Relaxed structures from a DFT study of Ta on Si's site at the C core of the 30° Shockley partial in SiC (F-43m)

They can include metastable forms and reference structures, such as a clean host or a free molecule. Learned potentials proposed many of the starting structures, and made any amorphous part.

The defect in the dipole's cell (C288Si287Ta, charge +1), relaxed in r2SCAN:
576
Lattice="16.4965 -15.1155 0.7512 15.6266 15.1155 -0.6638 0 0 12.3218" pbc="T T T"
C 9.618 7.243 -0.272
Si 20.343 5.347 -0.167
C 20.323 7.226 -0.172
Si 11.416 7.864 -0.188
Si 22.093 7.859 -0.228
C 11.427 9.753 -0.168
C 16.858 2.197 -0.052
Si 13.292 2.825 -0.085
Si 18.622 2.831 -0.078
C 13.23 4.711 -0.14
C 18.575 4.714 -0.123
Si 15.013 5.339 -0.12
C 14.99 7.224 -0.132
Si 16.771 7.85 -0.128
C 16.772 9.736 -0.104
Si 13.223 10.374 -0.108
Si 18.548 10.358 -0.123
C 18.565 12.244 -0.072
Si 16.941 0.311 0.034
C 13.268 12.263 -0.038
Si 15.066 12.898 -0.019
C 9.986 -0.377 0.138
C 15.178 -0.32 0.055
Si 11.681 0.292 0.053
C 13.503 -2.837 0.171
Si 9.996 -2.269 0.239
Si 20.633 -2.186 0.179
C 22.519 -5.331 0.316
C 24.322 -2.76 0.333
Si 8.252 -4.817 0.368
Si 24.315 -4.678 0.386
C 8.273 -2.99 0.363
C 6.463 -5.39 0.453
Si 4.7 -2.247 0.553
Si 26.149 -2.172 0.652
C 4.726 -0.353 0.667
Si 3.036 0.308 0.742
C 31.681 -0.322 0.842
Si 29.925 0.317 0.894
C 3.208 2.205 0.909
C 26.303 -0.285 0.953
Si 5.003 2.82 0.97
C 5.094 4.711 1.045
Si 26.522 2.895 1.135
C 26.544 4.766 1.168
Si 6.893 5.34 1.201
Si 8.713 7.88 1.243
C 7.376 -0.497 1.273
C 24.751 2.348 1.256
C 10.535 4.698 1.332
Si 22.995 5.388 1.286
C 22.984 7.256 1.295
C 8.891 2.079 1.439
Si 10.626 2.804 1.42
Si 21.274 2.846 1.401
C 15.908 4.711 1.429
C 21.237 4.729 1.365
Si 12.328 5.338 1.385
Si 17.683 5.34 1.417
C 12.309 7.226 1.366
C 17.66 7.224 1.408
Si 19.435 7.849 1.379
Si 14.099 7.853 1.406
C 14.107 9.742 1.432
C 19.431 9.73 1.399
Si 15.893 10.369 1.447
C 23.088 -0.31 1.491
C 14.19 2.195 1.48
C 19.518 2.205 1.466
Si 15.962 2.826 1.477
C 15.932 12.259 1.508
Si 17.716 12.891 1.497
C 12.532 -0.327 1.631
C 17.847 -0.318 1.586
Si 9.035 0.217 1.628
Si 14.289 0.308 1.59
Si 19.603 0.321 1.552
Si 24.727 0.53 1.591
C 14.397 -12.903 1.69
Si 16.176 -12.272 1.668
C 16.228 -10.382 1.727
Si 18.011 -9.753 1.736
Si 16.22 -4.719 1.739
C 16.174 -2.834 1.691
Si 12.615 -2.215 1.714
Si 17.944 -2.202 1.685
Si 12.689 -9.737 1.778
C 12.69 -7.856 1.797
C 18.03 -7.864 1.761
Si 14.464 -7.231 1.764
Si 19.815 -7.235 1.796
C 14.446 -5.347 1.754
C 19.81 -5.346 1.779
Si 10.89 -4.741 1.82
Si 21.596 -4.709 1.828
C 10.86 -2.859 1.791
C 21.557 -2.822 1.763
Si 7.359 -2.31 1.848
Si 23.334 -2.157 1.785
C 23.415 -7.878 1.918
Si 9.136 -7.249 1.897
C 9.125 -5.378 1.91
C 25.22 -5.329 1.964
Si 5.577 -4.768 2.01
C 5.591 -2.895 2.04
Si 27.028 -4.723 2.112
Si 5.794 0.259 2.114
C 27.066 -2.833 2.187
Si 28.883 -2.215 2.262
C 2.184 -0.328 2.276
Si 0.435 0.314 2.325
C 29.028 -0.322 2.413
Si 27.295 0.324 2.503
C 6.003 2.15 2.471
C 27.376 2.225 2.645
Si 25.66 5.386 2.731
Si 7.838 2.733 2.826
Si 23.89 2.948 2.825
C 7.819 4.656 2.763
C 23.877 4.801 2.815
Si 9.616 5.322 2.845
C 9.61 7.227 2.808
C 22.164 2.225 2.941
C 13.228 4.707 2.943
Si 20.345 5.349 2.913
C 14.991 7.225 2.949
C 20.325 7.23 2.908
Si 11.408 7.857 2.893
Si 22.096 7.865 2.852
C 11.421 9.751 2.913
Si 22.225 0.333 3.041
C 11.517 2.181 2.995
C 16.861 2.198 3.028
Si 13.291 2.82 3.007
Si 18.624 2.832 3.002
C 18.577 4.716 2.957
Si 15.011 5.338 2.962
Si 16.773 7.852 2.953
C 16.779 9.741 2.976
Si 13.217 10.372 2.974
Si 18.559 10.365 2.957
C 13.258 12.263 3.046
C 18.601 12.259 3.006
C 15.196 -0.321 3.135
C 20.487 -0.309 3.12
Si 16.95 0.312 3.113
Si 15.055 12.897 3.063
C 17.05 -12.905 3.198
Si 18.838 -12.274 3.211
C 18.855 -2.832 3.25
Si 15.275 -2.206 3.22
Si 11.605 0.295 3.153
Si 13.525 -12.265 3.25
C 13.565 -10.376 3.302
C 18.901 -10.384 3.276
Si 20.693 -9.758 3.333
Si 15.342 -9.748 3.277
C 15.353 -7.86 3.3
C 20.72 -7.864 3.349
Si 17.133 -7.233 3.298
C 11.787 -5.359 3.345
C 17.12 -5.346 3.287
Si 13.554 -4.725 3.297
Si 18.9 -4.717 3.302
C 13.514 -2.841 3.252
Si 9.954 -2.238 3.332
Si 20.629 -2.192 3.264
C 9.813 -0.368 3.251
C 10.032 -7.865 3.41
Si 11.802 -7.237 3.351
Si 22.512 -7.231 3.432
C 22.521 -5.327 3.396
C 24.331 -2.75 3.41
C 6.457 -5.375 3.535
Si 8.218 -4.74 3.456
Si 24.318 -4.675 3.466
C 8.183 -2.82 3.458
Si 4.766 -2.246 3.624
Si 26.179 -2.184 3.73
C 4.947 -0.348 3.713
Si 3.142 0.301 3.802
C 31.651 -0.323 3.927
C 26.419 -0.318 4.045
Si 29.902 0.318 3.985
Si 24.773 0.528 3.956
C 3.262 2.198 3.975
Si 5.07 2.815 4.034
C 5.104 4.71 4.119
Si 26.535 2.903 4.22
C 26.549 4.772 4.25
C 24.78 2.342 4.342
Si 6.904 5.322 4.263
Si 8.709 7.876 4.32
C 8.762 2.121 4.443
C 10.522 4.691 4.414
C 21.235 4.73 4.445
Si 22.993 5.39 4.373
C 12.304 7.222 4.446
C 22.983 7.257 4.376
C 19.515 2.206 4.547
Si 10.569 2.796 4.487
Si 21.27 2.847 4.484
C 15.909 4.711 4.509
Si 12.318 5.331 4.465
Si 17.683 5.339 4.497
C 17.66 7.223 4.488
Si 19.434 7.848 4.46
Si 14.096 7.851 4.486
C 14.107 9.74 4.51
C 19.429 9.728 4.483
Si 15.894 10.368 4.525
C 23.198 -0.273 4.596
Si 19.591 0.321 4.642
C 14.196 2.194 4.562
Si 15.964 2.826 4.559
C 15.934 12.259 4.582
Si 17.72 12.894 4.566
Si 16.171 -12.269 4.749
C 12.541 -0.331 4.683
C 17.839 -0.318 4.671
Si 14.294 0.308 4.654
C 14.39 -12.902 4.772
C 16.225 -10.379 4.807
Si 18.009 -9.748 4.817
C 18.03 -7.859 4.841
Si 14.464 -7.23 4.847
C 14.446 -5.346 4.838
Si 16.219 -4.719 4.821
C 10.862 -2.865 4.85
C 16.173 -2.834 4.774
C 21.574 -2.808 4.843
Si 12.616 -2.217 4.783
Si 17.941 -2.202 4.768
Si 8.936 0.251 4.843
Si 12.691 -9.734 4.86
C 12.691 -7.854 4.88
Si 19.816 -7.231 4.876
C 19.814 -5.34 4.859
Si 10.891 -4.744 4.89
Si 21.602 -4.7 4.908
Si 23.363 -2.139 4.872
C 23.416 -7.886 4.993
Si 9.136 -7.251 4.959
C 9.127 -5.383 4.958
C 25.219 -5.331 5.044
Si 5.573 -4.771 5.101
Si 7.337 -2.3 5.107
Si 27.024 -4.726 5.197
C 5.577 -2.901 5.15
C 27.06 -2.835 5.281
Si 28.875 -2.21 5.35
C 2.199 -0.323 5.316
Si 0.445 0.315 5.378
Si 5.72 0.288 5.364
C 29.003 -0.316 5.516
Si 27.247 0.337 5.603
C 5.955 2.179 5.588
C 7.341 -0.49 5.687
C 27.374 2.23 5.73
C 7.807 4.674 5.843
Si 25.656 5.388 5.811
Si 7.793 2.763 5.877
Si 23.896 2.907 5.894
C 23.881 4.779 5.89
Si 9.607 5.325 5.922
C 9.608 7.229 5.888
Si 22.093 7.858 5.933
C 22.161 2.226 6.016
C 13.227 4.71 6.022
C 18.576 4.714 6.038
Si 15.01 5.338 6.041
Si 20.344 5.346 5.994
C 14.989 7.224 6.029
C 20.323 7.226 5.989
Si 11.407 7.855 5.972
Si 16.77 7.85 6.033
C 11.424 9.748 5.993
Si 18.548 10.36 6.037
Si 22.259 0.344 6.104
C 11.505 2.184 6.059
C 16.86 2.197 6.111
Si 13.282 2.825 6.077
Si 18.623 2.831 6.083
C 16.772 9.736 6.057
Si 13.22 10.371 6.053
C 18.568 12.247 6.088
C 13.267 12.261 6.122
Si 15.065 12.897 6.14
C 15.18 -0.32 6.219
C 20.504 -0.303 6.183
Si 11.674 0.298 6.215
Si 16.942 0.311 6.196
C 17.059 -12.904 6.268
Si 13.521 -12.266 6.333
Si 18.853 -12.274 6.276
C 18.903 -10.383 6.349
C 13.504 -2.837 6.335
C 18.858 -2.829 6.328
Si 15.269 -2.206 6.302
Si 20.633 -2.186 6.339
C 9.978 -0.363 6.296
C 13.565 -10.376 6.383
Si 20.697 -9.762 6.404
Si 15.342 -9.748 6.358
C 15.354 -7.86 6.381
C 20.72 -7.866 6.427
Si 11.798 -7.233 6.432
Si 17.133 -7.232 6.379
C 11.778 -5.352 6.428
C 17.122 -5.345 6.367
Si 13.549 -4.722 6.379
Si 18.902 -4.715 6.382
Si 9.99 -2.256 6.4
C 10.023 -7.852 6.492
Si 22.513 -7.236 6.504
C 22.519 -5.331 6.475
Si 8.253 -4.817 6.53
Si 24.314 -4.679 6.547
C 8.274 -2.994 6.527
C 24.321 -2.76 6.494
C 6.464 -5.391 6.614
Si 4.703 -2.237 6.707
Si 26.149 -2.173 6.813
C 4.731 -0.337 6.813
Si 3.041 0.317 6.897
C 31.679 -0.322 6.999
C 26.302 -0.286 7.114
Si 29.924 0.317 7.053
C 3.228 2.211 7.062
Si 5.043 2.825 7.113
C 5.093 4.717 7.207
Si 26.521 2.895 7.296
C 26.544 4.766 7.329
Si 6.895 5.332 7.334
C 7.366 -0.501 7.426
C 24.751 2.348 7.417
Si 22.996 5.388 7.447
Si 8.708 7.877 7.399
C 8.783 2.148 7.486
C 10.527 4.702 7.491
C 21.237 4.729 7.526
Si 12.32 5.336 7.544
C 12.306 7.225 7.527
C 22.984 7.257 7.456
Si 19.434 7.849 7.539
C 14.187 2.195 7.639
C 19.519 2.205 7.628
Si 10.57 2.814 7.553
Si 15.96 2.826 7.637
Si 21.274 2.846 7.563
C 15.907 4.711 7.589
Si 17.682 5.34 7.578
C 17.66 7.223 7.568
Si 14.096 7.852 7.566
C 14.106 9.741 7.593
C 19.431 9.731 7.559
Si 15.892 10.368 7.607
C 17.848 -0.318 7.747
C 23.088 -0.309 7.651
Si 8.997 0.27 7.744
Si 19.603 0.321 7.713
C 15.931 12.259 7.668
Si 17.715 12.891 7.654
C 14.395 -12.903 7.848
Si 16.174 -12.271 7.823
Si 17.945 -2.202 7.846
C 12.528 -0.324 7.792
Si 14.286 0.309 7.751
Si 24.727 0.53 7.752
C 16.227 -10.381 7.886
Si 18.009 -9.75 7.893
Si 12.689 -9.737 7.939
C 18.029 -7.861 7.92
Si 14.464 -7.231 7.926
C 14.447 -5.347 7.916
C 19.81 -5.344 7.939
Si 16.221 -4.719 7.9
C 16.175 -2.834 7.852
C 21.556 -2.82 7.923
Si 12.613 -2.211 7.875
Si 23.334 -2.157 7.945
C 12.691 -7.857 7.959
Si 19.814 -7.233 7.954
Si 10.889 -4.737 7.982
Si 21.596 -4.707 7.986
C 10.856 -2.851 7.951
Si 7.357 -2.305 8.005
C 23.413 -7.88 8.073
Si 9.136 -7.248 8.059
C 9.125 -5.377 8.073
C 25.22 -5.33 8.124
Si 5.576 -4.767 8.168
C 5.589 -2.893 8.197
Si 27.027 -4.725 8.272
C 27.066 -2.833 8.348
Si 5.789 0.268 8.267
Si 28.883 -2.216 8.422
C 2.181 -0.328 8.429
Si 0.432 0.315 8.48
C 29.029 -0.322 8.574
C 5.971 2.155 8.649
Si 27.295 0.324 8.663
C 27.376 2.225 8.805
Si 7.783 2.772 8.906
C 7.807 4.677 8.915
Si 25.661 5.386 8.892
Si 23.891 2.948 8.986
C 23.877 4.801 8.976
Si 9.61 5.329 8.998
C 9.608 7.23 8.969
Si 22.096 7.867 9.013
C 11.492 2.186 9.135
C 22.165 2.225 9.102
C 13.226 4.708 9.101
C 18.577 4.716 9.117
Si 15.011 5.338 9.121
Si 20.346 5.349 9.074
C 14.99 7.224 9.109
C 20.325 7.231 9.068
Si 11.407 7.858 9.052
Si 16.772 7.851 9.113
C 16.778 9.74 9.137
C 11.421 9.752 9.074
Si 13.217 10.373 9.135
Si 18.557 10.364 9.117
Si 22.225 0.333 9.202
C 16.861 2.198 9.188
Si 13.281 2.822 9.156
Si 18.624 2.832 9.162
C 13.259 12.264 9.206
C 18.596 12.256 9.166
Si 15.055 12.897 9.223
C 17.043 -12.904 9.35
C 15.195 -0.321 9.294
C 20.488 -0.309 9.281
Si 11.594 0.303 9.306
Si 16.95 0.312 9.274
Si 13.525 -12.266 9.41
Si 18.827 -12.271 9.351
C 18.896 -10.381 9.432
Si 15.343 -9.749 9.437
C 17.121 -5.346 9.448
C 13.514 -2.841 9.412
C 18.855 -2.831 9.411
Si 15.275 -2.207 9.381
Si 20.63 -2.192 9.425
C 9.79 -0.336 9.394
C 13.565 -10.376 9.462
Si 20.688 -9.754 9.482
C 15.354 -7.861 9.461
C 20.717 -7.861 9.508
Si 11.803 -7.237 9.511
Si 17.133 -7.233 9.459
C 11.787 -5.358 9.505
Si 13.554 -4.725 9.457
Si 18.901 -4.717 9.463
Si 9.946 -2.224 9.484
C 10.032 -7.865 9.571
Si 22.509 -7.226 9.58
C 22.52 -5.323 9.554
Si 8.218 -4.737 9.617
Si 24.317 -4.673 9.625
C 8.179 -2.812 9.619
C 24.331 -2.749 9.57
C 6.456 -5.372 9.695
Si 4.76 -2.253 9.779
Si 26.179 -2.184 9.891
C 4.931 -0.36 9.862
Si 3.125 0.3 9.955
C 31.652 -0.323 10.087
Si 29.902 0.318 10.146
Si 24.774 0.528 10.117
C 3.216 2.199 10.118
C 26.42 -0.318 10.206
Si 5.004 2.812 10.155
C 5.092 4.71 10.275
Si 26.536 2.902 10.382
C 26.55 4.771 10.411
Si 6.883 5.349 10.39
C 8.784 2.136 10.546
C 24.781 2.342 10.503
Si 22.993 5.391 10.534
C 22.983 7.258 10.536
Si 8.709 7.881 10.478
Si 10.599 2.816 10.644
Si 21.27 2.847 10.645
C 10.528 4.702 10.572
C 21.235 4.73 10.606
Si 12.327 5.338 10.623
C 12.307 7.226 10.606
C 17.66 7.223 10.649
Si 19.434 7.848 10.621
Si 14.098 7.853 10.646
C 19.429 9.73 10.643
C 14.19 2.194 10.716
C 19.515 2.206 10.708
Si 15.962 2.826 10.716
C 15.908 4.711 10.669
Si 17.683 5.339 10.658
C 14.108 9.742 10.671
Si 15.894 10.368 10.686
C 15.934 12.259 10.743
Si 17.719 12.892 10.727
C 12.536 -0.329 10.836
C 17.839 -0.318 10.831
C 23.198 -0.273 10.757
Si 14.291 0.308 10.811
Si 19.592 0.321 10.803
C 14.389 -12.902 10.932
Si 16.17 -12.27 10.907
C 16.173 -2.834 10.935
Si 12.615 -2.216 10.94
Si 17.942 -2.202 10.929
C 16.225 -10.38 10.968
Si 12.692 -9.734 11.02
Si 18.008 -9.749 10.976
C 12.692 -7.855 11.041
C 18.03 -7.86 11.002
Si 14.465 -7.231 11.007
Si 19.816 -7.231 11.036
C 14.447 -5.347 10.998
C 19.814 -5.34 11.02
Si 10.891 -4.743 11.047
Si 16.22 -4.719 10.982
C 10.859 -2.86 11.003
C 21.574 -2.808 11.004
Si 23.364 -2.139 11.033
Si 8.946 0.227 11.016
C 23.409 -7.871 11.147
Si 9.136 -7.25 11.119
C 9.126 -5.381 11.118
Si 21.602 -4.7 11.068
C 25.218 -5.328 11.205
Si 5.574 -4.77 11.262
C 5.576 -2.895 11.311
Si 7.336 -2.296 11.267
Si 27.025 -4.724 11.358
C 27.06 -2.833 11.442
Si 28.876 -2.209 11.511
C 2.197 -0.325 11.478
Si 0.442 0.314 11.54
Si 5.669 0.25 11.512
C 29.004 -0.315 11.678
C 5.792 2.131 11.702
Si 27.248 0.337 11.764
C 7.33 -0.463 11.867
C 27.376 2.23 11.892
C 7.819 4.756 11.981
Si 25.656 5.388 11.972
Ta 7.734 2.717 12.126
Si 23.896 2.907 12.054
C 23.88 4.779 12.051
Si 9.641 5.35 12.084
C 11.515 2.182 12.217
C 22.161 2.226 12.177
C 20.504 -0.303 12.344
Si 22.259 0.344 12.265
C 17.052 -12.906 12.43
Si 18.839 -12.276 12.434
Si 13.524 -12.266 12.495
C 13.566 -10.376 12.544
C 18.901 -10.386 12.511
Si 15.343 -9.749 12.52
C 15.355 -7.861 12.542
Si 17.134 -7.233 12.54
C 17.122 -5.346 12.529
Si 13.548 -4.722 12.538
Si 18.902 -4.716 12.544
C 18.858 -2.83 12.489
Si 15.268 -2.206 12.462
Si 20.692 -9.762 12.563
C 20.719 -7.868 12.589
Si 11.798 -7.233 12.592
C 11.778 -5.352 12.586
C 10.023 -7.852 12.652
Si 22.51 -7.233 12.666
